Task: estimate the DFT (r2SCAN) result for monoclinic CsRbBeF4 [#11].
Answer: Bader volume averaged over Cs sites 36.9 Å^3, Bader volume averaged over Rb sites 24.1 Å^3, Bader volume averaged over Be sites 1.3 Å^3 and Bader volume averaged over F sites 16.8 Å^3

Q: What does r2SCAN+rVV10 give for triclinic BaAg2SiTeSe3 [#1]?
A: The Bader volume averaged over Ag sites is 22.4 Å^3, the Bader volume averaged over Ba sites is 27.5 Å^3, the Bader volume averaged over Si sites is 9.8 Å^3, the Bader volume averaged over Te sites is 37.7 Å^3 and the Bader volume averaged over Se sites is 32.4 Å^3.

Q: What does DFT (r2SCAN) give for MgPd7Si2 [I4/mmm]?
A: The Bader volume averaged over Mg sites is 5.5 Å^3, the Bader volume averaged over Pd sites is 18.1 Å^3 and the Bader volume averaged over Si sites is 10.0 Å^3.

Task: estimate the r2SCAN+rVV10 result for monoclinic Ni2FeTe3 [#11].
Answer: Bader volume averaged over Ni sites 12.6 Å^3, Bader volume averaged over Fe sites 11.8 Å^3 and Bader volume averaged over Te sites 30.0 Å^3

Task: estimate the DFT (r2SCAN) result for hexagonal Ca2Mn12As7 [#174].
Answer: Bader volume averaged over Ca sites 13.3 Å^3, Bader volume averaged over Mn sites 13.3 Å^3 and Bader volume averaged over As sites 23.6 Å^3

Q: What does DFT (r2SCAN) give for La5Mg2Al [I4/mmm]?
A: The Bader volume averaged over La sites is 31.7 Å^3, the Bader volume averaged over Mg sites is 28.0 Å^3 and the Bader volume averaged over Al sites is 38.5 Å^3.

Task: estimate the DFT (r2SCAN) result for tetragonal NbRuRhGa [#119].
Answer: Bader volume averaged over Nb sites 12.4 Å^3, Bader volume averaged over Ru sites 17.2 Å^3, Bader volume averaged over Rh sites 17.0 Å^3 and Bader volume averaged over Ga sites 12.3 Å^3

Q: What does DFT (r2SCAN) give for tetragonal Sc4Pd3Al [#123]?
A: The Bader volume averaged over Sc sites is 11.3 Å^3, the Bader volume averaged over Pd sites is 25.3 Å^3 and the Bader volume averaged over Al sites is 25.4 Å^3.